Simulation summary

Q: What does DFT (PBEsol) give for perovskite BaTiO3 with 1 K for Ba and 1 Ta for Ti in 8 formula units (one quasi-random cell, stress-free, space group Cm, pseudocubic axes a ≤ b ≤ c) (remark: the same calculation in r2SCAN+rVV10 missed its lab check; the cell is polar, so this may be a frozen ferroelectric's response)?
A: The polar soft-mode frequency ω$_{SM}$ along a is 164 cm^-1, the soft-mode frequency along the b axis is 164 cm^-1, the soft-mode frequency (E ∥ c) is 169 cm^-1, the proportion of the ionic dielectric response along a arising from the soft phonon is 0.19, the b-axis soft-mode contribution normalized to the b-axis ionic dielectric constant is 0.19 and the ratio of the soft-mode dielectric strength to the ionic permittivity along c is 0.11.

Q: What does DFT-LDA give for a (001) superlattice of perovskite BaTiO3 and CaTiO3 (1 and 1 cation planes in turn, stress-free, space group Aem2, pseudocubic axes a ≤ b) (remark: the same calculation in r2SCAN+rVV10 missed its lab check; the cell is polar, so this may be a frozen ferroelectric's response)?
A: The polar soft-mode frequency ω$_{SM}$ along a is 123 cm^-1, the soft-mode frequency along the b axis is 158 cm^-1, the soft-mode frequency (E ∥ c) is 35 cm^-1, the proportion of the ionic dielectric response along a arising from the soft phonon is 0.14, the b-axis soft-mode contribution normalized to the b-axis ionic dielectric constant is 0.14 and the ratio of the soft-mode dielectric strength to the ionic permittivity along c is 0.45.

Q: What does DFT (PBEsol) give for rutile TiO2 with 1 In for Ti and 1 Sb for Ti in 16 formula units (lowest arrangement found, stress-free, space group Cm, the ideal rutile cell's axes a ≤ b) (remark: the same calculation in r2SCAN+rVV10 missed its lab check; the rutile cell can't hold a distortion that may lower it; functionals disagree on whether it's polar; the cell is polar, so this may be a frozen ferroelectric's response; undoped rutile TiO2 comes out much too soft)?
A: The polar soft-mode frequency ω$_{SM}$ along a is 20 cm^-1, the soft-mode frequency along the b axis is 20 cm^-1, the soft-mode frequency (E ∥ c) is 48 cm^-1, the proportion of the ionic dielectric response along a arising from the soft phonon is 0.82, the b-axis soft-mode contribution normalized to the b-axis ionic dielectric constant is 0.82 and the ratio of the soft-mode dielectric strength to the ionic permittivity along c is 0.37.

Task: estimate the DFT-LDA result for perovskite SrTiO3 with 4 Ba for Sr in 8 formula units (one quasi-random cell, (110) film at 0% biaxial strain, space group Cc, pseudocubic axes a ≤ b) (remark: the same calculation in r2SCAN+rVV10 missed its lab check; for one orientation of the dopants; the cell is polar, so this may be a frozen ferroelectric's response; r2SCAN+rVV10 missed a lab check of how strain shifts anatase's soft mode; omits the quantum motion that keeps real SrTiO3 non-polar).
Answer: polar soft-mode frequency ω$_{SM}$ along a 83 cm^-1, soft-mode frequency along the b axis 83 cm^-1, soft-mode frequency (E ∥ c) 83 cm^-1, proportion of the ionic dielectric response along a arising from the soft phonon 0.13, b-axis soft-mode contribution normalized to the b-axis ionic dielectric constant 0.13 and ratio of the soft-mode dielectric strength to the ionic permittivity along c 0.54

Task: estimate the DFT-LDA result for anatase TiO2 with 2 In for Ti and 1 Mo for Ti in 16 formula units (lowest arrangement found, stress-free, space group P-4m2, the ideal anatase cell's axes a ≤ b) (remark: the same calculation in r2SCAN+rVV10 missed its lab check; functionals disagree on whether it's polar).
Answer: polar soft-mode frequency ω$_{SM}$ along a 21 cm^-1, soft-mode frequency along the b axis 21 cm^-1, soft-mode frequency (E ∥ c) 322 cm^-1, proportion of the ionic dielectric response along a arising from the soft phonon 0.85, b-axis soft-mode contribution normalized to the b-axis ionic dielectric constant 0.85 and ratio of the soft-mode dielectric strength to the ionic permittivity along c 0.29

Task: estimate the r2SCAN+rVV10 result for rutile TiO$_{2}$ codoped with 1 Gd_Ti and 1 Ta_Ti per 16 f.u. (lowest in energy of the arrangements tried, relaxed to σ$_{ij}$ = 0, Cm space group, indexed on the ideal rutile cell with a ≤ b) (remark: this method missed its lab check; the rutile cell can't hold a distortion that may lower it; functionals disagree on how polar it is; the cell is polar, so this may be a frozen ferroelectric's response; undoped rutile TiO2 comes out much too soft).
Answer: polar soft-mode frequency ω$_{SM}$ along a 35 cm^-1, soft-mode frequency along the b axis 35 cm^-1, soft-mode frequency (E ∥ c) 62 cm^-1, proportion of the ionic dielectric response along a arising from the soft phonon 0.24, b-axis soft-mode contribution normalized to the b-axis ionic dielectric constant 0.24 and ratio of the soft-mode dielectric strength to the ionic permittivity along c 0.19

Q: What does r2SCAN+rVV10 give for perovskite KTaO3 with 4 Nb for Ta in 8 formula units (one quasi-random cell, stress-free, space group Cc, pseudocubic axes a ≤ b ≤ c) (remark: this method missed its lab check; the cell is polar, so this may be a frozen ferroelectric's response; the soft mode is very sensitive to the pseudopotentials)?
A: The polar soft-mode frequency ω$_{SM}$ along a is 93 cm^-1, the soft-mode frequency along the b axis is 95 cm^-1, the soft-mode frequency (E ∥ c) is 95 cm^-1, the proportion of the ionic dielectric response along a arising from the soft phonon is 0.23, the b-axis soft-mode contribution normalized to the b-axis ionic dielectric constant is 0.19 and the ratio of the soft-mode dielectric strength to the ionic permittivity along c is 0.19.

Task: estimate the r2SCAN+rVV10 result for rutile-phase TiO$_{2}$ doped substitutionally with 1 Y in place of Ti and interstitially with 1 Li per 16 formula units (lowest-energy configuration found, relaxed to zero stress, space group P1, parent rutile axes with a ≤ b) (remark: this method missed its lab check; the rutile cell can't hold a distortion that may lower it; undoped rutile TiO2 comes out much too soft).
Answer: polar soft-mode frequency ω$_{SM}$ along a 63 cm^-1, soft-mode frequency along the b axis 107 cm^-1, soft-mode frequency (E ∥ c) 102 cm^-1, proportion of the ionic dielectric response along a arising from the soft phonon 0.10, b-axis soft-mode contribution normalized to the b-axis ionic dielectric constant 0.15 and ratio of the soft-mode dielectric strength to the ionic permittivity along c 0.17

Q: What does DFT-LDA give for (Ca, Hf) co-substituted perovskite SrTiO$_{3}$ (4 Ca on Sr sites and 4 Hf on Ti sites per 8 formula units) (space group P1, single quasi-random configuration, relaxed stress-free cell, referred to pseudocubic axes a ≤ b ≤ c) (remark: the same calculation in r2SCAN+rVV10 missed its lab check; the perovskite cell's tilts and polarity may come from its cation order; the cell is polar, so this may be a frozen ferroelectric's response; omits the quantum motion that keeps real SrTiO3 non-polar)?
A: The polar soft-mode frequency ω$_{SM}$ along a is 78 cm^-1, the soft-mode frequency along the b axis is 66 cm^-1, the soft-mode frequency (E ∥ c) is 83 cm^-1, the proportion of the ionic dielectric response along a arising from the soft phonon is 0.15, the b-axis soft-mode contribution normalized to the b-axis ionic dielectric constant is 0.10 and the ratio of the soft-mode dielectric strength to the ionic permittivity along c is 0.06.